Calculations on the (010) face of vanadium silicide (V$_5$Si) [Cmmm] (thickness t = 6.1 Å) with r2SCAN+D3(BJ)-ATM yield an E$_{surf}$ of 3.45 J/m^2.

With r2SCAN, we obtain for parkerite-type Bi$_2$Rh$_3$Se$_2$ a formation enthalpy of -0.37 eV atom⁻¹.

Calculations on the point defect Zr$_\text{Fe}$ in ε-iron (sublattice concentration 1/36) with PBEsol (remark: doubtful) yield a unit-cell parameter a of 2.452 Å, a lattice parameter c of 3.902 Å, an average bond length at the dopant site (12 nearest neighbors) of 2.531 Å and a relative variation of the volume per atom of 3.539 %.

With HSE06+D3(BJ), we obtain for Se$_{18}$S$_8$I [P1] (far configuration) (remark: doubtful) a calculated largest gap near E$_F$ of 0.903 eV.

With r2SCAN, we obtain for the neutral point defect V$_\text{Sn}$ in Y-Pt-Ga-Sn compound Y$_3$PtGa$_3$Sn$_2$ [P31m] (cell size N$_{atoms}$ = 27) a mean radial displacement of the defect's first coordination shell (positive outward) of -0.145 Å and a max. displacement of host atoms of 0.193 Å.

With PET-OMAD-S (machine-learned potential), we obtain for the Cu-Al-Ag compound Cu$_{12}$AlAg$_3$ [Immm] a Hill shear modulus of 44.31 GPa, a Hill-averaged Young's modulus of 120.3 GPa, a highest Γ-point phonon frequency of the simulation cell of 287.3 cm⁻¹, a VRH Poisson's ratio of 0.358, a speed of sound (longitudinal, polycrystalline) of 4.664 km/s and an isotropic aggregate V$_S$ of 2.194 km/s.

Calculations on the point defect F$_\text{O}$ in cubic spinel Rh$_2$CuO$_4$ (sublattice concentration 1/16) with HISS yield a near-Fermi-level density of states (DOS, window half-width ≈ 0.4 eV) of 0.001 states/eV per atom, a total magnetic moment per cell of 3 μ_B and a maximum local spin moment of 0.798 μ_B.

Calculations on the point defect Pt$_\text{Tl}$ in barium thallium arsenide (BaTlAs) [P3m1] (sublattice concentration 1/9) with LDA (remark: doubtful: it includes the strain energy of another functional's geometry) yield an energy of substitution of 0.40 eV.

With HSE06, we obtain for an atomically thin sheet of cobalt platinum selenide (CoPtSe$_4$) a WF of 6.07 eV.

With HSE06, we obtain for the (100) face of hafnium gold nitride (HfAuN) [I4/mmm] (thickness t = 3.9 Å) a calculated electronic band gap of 1.17 eV.

Calculations on the point defect Sn$_\text{Ga}$ (11-fold site) in Mg-Ga compound Mg$_7$Ga$_4$ [P-6m2] (sublattice concentration 1/12) with PBEsol yield an energy of substitution of -0.01 eV.

With HSE03, we obtain for Cs2ThI6(111) [Fm-3m, #225] (film thickness 20.6 Å) an electron affinity (EA) of 2.55 eV.

With PBEsol, we obtain for Be$_4$RbAs$_2$P [C2/m] a V/N of 16.9 Å3/atom.

Calculations on Ru4Rh [P-3m1] with PBEsol yield a near-Fermi-level density of states (DOS, window half-width ≈ 0.4 eV) of 0.904 states/eV per atom.

Calculations on the neutral point defect V$_\text{Sr}$ (13-fold site) in Sr-Zn compound Sr$_4$Zn [I4/mmm] (Zn-rich environment, 25 atoms per supercell) with r2SCAN yield a formation energy of 1.13 eV.

With HSE06, we obtain for the (010) face of magnesium cadmium mercury telluride (MgCdHgTe$_3$) [Cm] (thickness t = 6.9 Å) an ionization potential (IP) of 5.76 eV.

With HSE06, we obtain for Pt substituting for Pd (5-fold site) in MgPd4Sn2 [R-3m] (1 in 16) (remark: doubtful: it includes the strain energy of another functional's geometry) an energy of substitution of 0.11 eV.

With PBEsol, we obtain for the Cr-Fe-Co compound CrFe$_3$Co$_4$ [Fmm2] a V/N of 10.1 Å3/atom.

With r2SCAN+rVV10, we obtain for the point defect Cr$_\text{Al}$ in aluminum nitride (AlN) [Fm-3m] (sublattice concentration 1/27) a total magnetic moment per cell of 3 μ_B and a maximum local spin moment of 2.527 μ_B.

Calculations on the (100) face of strontium scandium bismuth sulfide (Sr$_2$Sc$_2$Bi$_2$S) [I4/mmm] (thickness t = 9.7 Å) with LDA yield a calculated electronic band gap of 0.00 eV.

With mBEEF, we obtain for the point defect Sb$_\text{Te}$ (10-fold site) in samarium thallium telluride (SmTl$_9$Te$_6$) [I4/m] (16.7% Sb substitution) a near-Fermi-level density of states (DOS, window half-width ≈ 0.4 eV) of 0.574 states/eV per atom, a spin polarisation near the Fermi level of 36.48 %, a total magnetic moment per cell of 5.415 μ_B and a maximum local spin moment of 5.487 μ_B.

Calculations on I substituting for Te (next to 1 Pd, 2 Pt and 1 Se) in PtPdTe2Se2 [Pc] (1 in 8) with rVV10 yield a calculated energy gap between occupied and unoccupied states of 0.000 eV.

With OFR2, we obtain for the point defect Sn$_\text{Al}$ (next to 4 Co and 4 Ni) in Co-Ni-Al compound CoNi$_3$Al$_4$ [Pmmm] (sublattice concentration 1/16) a near-Fermi-level density of states (DOS, window half-width ≈ 0.4 eV) of 0.495 states/eV per atom, a spin polarisation near the Fermi level of -2.73 %, a total magnetic moment per cell of 2.064 μ_B and a maximum local spin moment of 0.519 μ_B.

Calculations on K2NaRhF6(110) [Fm-3m, #225] (film thickness 8.9 Å) with HSE06 yield a calculated electronic band gap of 4.07 eV.

Calculations on a neutral S vacancy (next to 4 Cd and 2 Mg) in Mg2Cd2S3Se [Cmmm] (32-atom cell, from the pure elements) with r2SCAN yield a formation energy of 2.87 eV.

Calculations on Ti substituting for Ge in GeSb2Te4 [R3m] (1 in 7) with PET-OMat-S (machine-learned potential) (remark: doubtful: it includes the strain energy of another functional's geometry) yield an energy of substitution of -0.83 eV.

With HSE06, we obtain for the Nb-Co-Bi compound Nb$_3$CoBi [P2$_1$/m] a formation enthalpy of 0.12 eV atom⁻¹.

With PBEsol, we obtain for Cr2ZrS4 [C2/m] a unit-cell parameter a of 13.09 Å, a b-axis length of 3.427 Å, a lattice parameter c of 6.024 Å, a ρ of 4.439 g/cm3, a mean nearest-neighbour (NN) spacing of 2.385 Å and a β (conventional cell) of 116.4 degrees.

Calculations on Hf5Ru4Ni [P4/mmm] with mTASK yield a calculated electronic band gap of 0.00 eV.

Calculations on a (10-11) film of LaZn2As2 (about 10 Å thick (on the ordered crystal's own axes), with Mg for the outermost Zn) with HSEsol+SOC yield a WF of 2.74 eV.

Calculations on the Ca-Pd-Pt-Au compound CaPdPtAu$_4$ [I-4m2] with HISS+SOC yield a calculated electronic band gap of 0.00 eV.

Calculations on Ta substituting for Mo in MoPd6Al [P4/mmm] (1 in 4) with LDA (remark: doubtful: it includes the strain energy of another functional's geometry) yield an energy of substitution of -1.98 eV.